Computed values

Si(100)-(2×1), with one NH2 and one H on each dimer, and every NH2 on the same side of the row, etch step (*Si)2(*SiH)Si(NH2) + HF(g) → (*Si)2(*SiH)SiF + NH3(g) (HF replacing NH2), 1.18 nm² cell by transition-state theory on HSE06-D3(BJ)//r²SCAN+rVV10 with a CCSD(T) cluster correction (remark: r2SCAN+rVV10 missed its lab check on barriers) → log10 of the elementary-step rate per free surface site in s⁻¹ from the gas at p = 1 Torr and T = 25 °C 2.8, log10 of the elementary-step rate per free surface site in s⁻¹ from the gas at p = 1 Torr and T = 250 °C 2.5, log10 of the elementary-step rate per free surface site in s⁻¹ from the gas at p = 1 Torr and T = 600 °C 2.3, log10 of the rate constant in s⁻¹ for reaction from the adsorbed state at 25 °C 3.1, log10 of the rate constant in s⁻¹ for reaction from the adsorbed state at 250 °C 7.1, log10 of the rate constant in s⁻¹ for reaction from the adsorbed state at 600 °C 9.2